Calculated properties

compound  case  theory  e²qQ/h of ²⁷Al [MHz]  N↑ − N↓ in the atom's Voronoi cell [electrons]
α-Al2O3  Y(Al)-V(O) associate, charge -1, spin 1/2, about C1 symmetry, nucleus: Al with 5 O at 1.87 to 2.05 Å, 3.03 Å from the atom with the most spin  PBEsol on HSE06 geometries  -4.79  0.001